{"formula": "tetragonal PtZn₃", "sg": "I4/mmm, #139", "xc": "r²SCAN", "plasma energy (a) [eV]": 7.5, "plasma energy (c) [eV]": 5.2}
{"formula": "hexagonal Bi₂PZr₆", "sg": "P6̄2m, #189", "xc": "PBEsol + SOC", "plasma energy [eV]": 2.2, "root mean square Fermi speed [×10⁶ m/s]": 0.22, "states of both spins at Fermi level [per eV per atom]": 0.80, "electron phonon coupling lambda": 0.63, "transport electron phonon coupling": 0.63, "phonon energy below which half of the transport coupling lies [meV]": 16}
{"formula": "tetragonal Ag₂IrMg₂", "sg": "I4/mmm, #139", "xc": "PBEsol + SOC", "plasma energy (a) [eV]": 5.7, "plasma energy (c) [eV]": 5.9}
{"formula": "tetragonal CuGa₇Sr₂", "sg": "P4̄m2, #115", "xc": "r²SCAN", "plasma energy [eV]": 4.8, "root mean square Fermi speed [×10⁶ m/s]": 0.75, "states of both spins at Fermi level [per eV per atom]": 0.31, "electron phonon coupling lambda": 0.62, "transport electron phonon coupling": 0.67, "phonon energy below which half of the transport coupling lies [meV]": 9.0}
{"formula": "Y3NiPt2Zn3", "sg": "P-62m", "xc": "r²SCAN", "plasma energy (a) [eV]": 3.2, "plasma energy (c) [eV]": 5.2}
{"formula": "cubic HfN₈Ti₇", "sg": "Fm3̄m, #225", "xc": "r²SCAN", "plasma energy [eV]": 7.0, "root mean square Fermi speed [×10⁶ m/s]": 0.67, "states of both spins at Fermi level [per eV per atom]": 0.41, "electron phonon coupling lambda": 0.81, "transport electron phonon coupling": 1.05, "phonon energy below which half of the transport coupling lies [meV]": 27}
{"formula": "DyRu2Si2", "sg": "I4/mmm", "xc": "r²SCAN", "plasma energy [eV]": 4.7, "root mean square Fermi speed [×10⁶ m/s]": 0.59, "coupling weighted logarithmic mean phonon energy [meV]": 20, "coupling weighted root mean square phonon energy [meV]": 27, "lambda times mean square phonon energy [meV²]": 210, "phonon energy below which half of lambda lies [meV]": 17}
{"formula": "orthorhombic Ba₄Ga₃Pt", "sg": "Pmm2, #25", "xc": "r²SCAN", "plasma energy [eV]": 2.4, "root mean square Fermi speed [×10⁶ m/s]": 0.28, "states of both spins at Fermi level [per eV per atom]": 0.97, "electron phonon coupling lambda": 1.10, "transport electron phonon coupling": 1.14, "phonon energy below which half of the transport coupling lies [meV]": 6.0}